First-principles data

tetragonal Ca3BN3(110)/orthorhombic BaCu2S2(100) junction; r2SCAN+rVV10; work per unit area to separate the interface into two free surfaces: 1.55 J/m2; shortest nearest-neighbor distance across the interface: 1.94 Å; interface dipole barrier: -2.20 eV
Fm-3m BaSe(100) on Pnma Ba3GeO(010); r2SCAN+rVV10; work per unit area to separate the interface into two free surfaces: 0.52 J/m2; shortest nearest-neighbor distance across the interface: 2.52 Å; interface dipole barrier: 0.23 eV
tetragonal CoPt(100)/orthorhombic GeSe(001) junction; r2SCAN+rVV10 (remark: this method failed a lab check: work of separation); work per unit area to separate the interface into two free surfaces: 1.77 J/m2
orthorhombic RuSb2(110)/trigonal CaI2(0001) junction; r2SCAN+rVV10; work per unit area to separate the interface into two free surfaces: 0.20 J/m2; shortest nearest-neighbor distance across the interface: 3.77 Å; interface dipole barrier: 0.25 eV
tetragonal MoSi2(110)/cubic GaAs(110) junction; r2SCAN+rVV10 (remark: this method failed a lab check: work of separation); work per unit area to separate the interface into two free surfaces: 1.48 J/m2
cubic InP(111)B/trigonal Ge2Sb2Te5(0001) junction; r2SCAN+rVV10; work per unit area to separate the interface into two free surfaces: 0.41 J/m2; shortest nearest-neighbor distance across the interface: 3.16 Å; interface dipole barrier: 0.38 eV
hexagonal SrAs(10-10)/tetragonal GeO2(110) junction; r2SCAN+rVV10; work per unit area to separate the interface into two free surfaces: 1.49 J/m2; shortest nearest-neighbor distance across the interface: 2.44 Å; interface dipole barrier: -2.80 eV
tetragonal PbTiO3(210)/tetragonal Cu2ZnSiTe4(001) junction; r2SCAN+rVV10; work per unit area to separate the interface into two free surfaces: 0.82 J/m2; shortest nearest-neighbor distance across the interface: 1.89 Å; interface dipole barrier: -0.15 eV
cubic ZnSe(110)/rhombohedral InF3(01-12) junction; r2SCAN+rVV10; work per unit area to separate the interface into two free surfaces: 0.65 J/m2; shortest nearest-neighbor distance across the interface: 1.95 Å; interface dipole barrier: 0.06 eV
Fe(110) on CaZrO3(001) (orthorhombic perovskite structure); r2SCAN+rVV10 (remark: this method failed a lab check: a work of adhesion's change between two substrates); reversible work per unit area to separate the interface into two free surfaces: 1.73 J/m2; adhesion work (no more than twice the surface energy of the metal): 1.73 J/m2; Young contact angle θ_Y: 113 deg
Pnma GeS(100) on R-3m Sb2Te2Se(0001); r2SCAN+rVV10; work per unit area to separate the interface into two free surfaces: 0.35 J/m2; shortest nearest-neighbor distance across the interface: 3.61 Å; interface dipole barrier: 0.05 eV
Fm-3m YN(100) on Cmce P(010); r2SCAN+rVV10; work per unit area to separate the interface into two free surfaces: 0.63 J/m2; shortest nearest-neighbor distance across the interface: 3.16 Å; interface dipole barrier: -1.15 eV
Al3Sc(111) on a LaScO3(001) substrate; r2SCAN+rVV10 (remark: this method failed a lab check: a work of adhesion's change between two substrates); reversible work per unit area to separate the interface into two free surfaces: 1.38 J/m2; adhesion work (no more than twice the surface energy of the metal): 1.38 J/m2; Young contact angle θ_Y: 95 deg
P63/mmc Os(10-10) on I41/a CaWO4(101); r2SCAN+rVV10 (remark: this method failed a lab check: work of separation); work per unit area to separate the interface into two free surfaces: 0.86 J/m2
orthorhombic K2Se3(110)/wurtz-stannite Cu2MgSiSe4(010) junction; r2SCAN+rVV10; work per unit area to separate the interface into two free surfaces: 0.40 J/m2; shortest nearest-neighbor distance across the interface: 2.38 Å; interface dipole barrier: -1.04 eV
tetragonal InGaSb2(112) [zincblende (110)]/cubic InAs(110) junction, lattice match 2; r2SCAN+rVV10; reversible work per unit area to separate the interface into two free surfaces: 1.29 J/m2; distance between the closest film and substrate atoms: 2.47 Å; interface dipole potential step: -0.08 eV
P63/mmc Er(0001) on F-43m InP(110); r2SCAN+rVV10 (remark: this method failed a lab check: work of separation); work per unit area to separate the interface into two free surfaces: 2.47 J/m2
orthorhombic Ca2Si(011)/cubic CdSe(110) junction; r2SCAN+rVV10; work per unit area to separate the interface into two free surfaces: 1.34 J/m2; shortest nearest-neighbor distance across the interface: 2.56 Å; interface dipole barrier: -1.96 eV
orthorhombic SrHfO3(001)/cubic MgAl2O4(110) junction; r2SCAN+rVV10; work per unit area to separate the interface into two free surfaces: 2.94 J/m2; shortest nearest-neighbor distance across the interface: 1.81 Å; interface dipole barrier: -0.35 eV
Re(0001) on a ZrN(110) substrate; r2SCAN+rVV10; reversible work per unit area to separate the interface into two free surfaces: 4.00 J/m2; adhesion work (no more than twice the surface energy of the metal): 4.00 J/m2; Young contact angle θ_Y: 76 deg; vertical distance across the interface: 2.15 Å
Pt(111) on a Zr-ended SrZrO3(101) substrate; r2SCAN+rVV10 (remark: this method failed a lab check: a work of adhesion's change between two substrates); reversible work per unit area to separate the interface into two free surfaces: 1.45 J/m2; adhesion work (no more than twice the surface energy of the metal): 1.45 J/m2; Young contact angle θ_Y: 108 deg
cubic BP(110)/cubic TbNiSb(110) junction; r2SCAN+rVV10; work per unit area to separate the interface into two free surfaces: 2.09 J/m2; shortest nearest-neighbor distance across the interface: 2.16 Å; interface dipole barrier: 1.84 eV
Pmn21 AgCd2GaS4(100) on P21/c Ag2SiS3(001); r2SCAN+rVV10; work per unit area to separate the interface into two free surfaces: 0.77 J/m2; shortest nearest-neighbor distance across the interface: 2.50 Å; interface dipole barrier: 0.44 eV
rhombohedral SrCN2(01-12)/ReO3-type ScF3(110) junction; r2SCAN+rVV10; work per unit area to separate the interface into two free surfaces: 1.18 J/m2; shortest nearest-neighbor distance across the interface: 2.17 Å; interface dipole barrier: -3.48 eV